| formula | space group | method | remark | result |
|---|---|---|---|---|
| monoclinic La6(NH2)2As5 | C2/m | r2SCAN+D4 | - | density 5.41 g/cm³; E_compound − E_competing phases 58 meV/atom; density of states at the Fermi level 0.21 per eV per atom |
| monoclinic SmBO3 | C2/c | HSE06 | 4f levels left out | calculated minimum vertical gap between the valence and conduction bands 6.63 eV |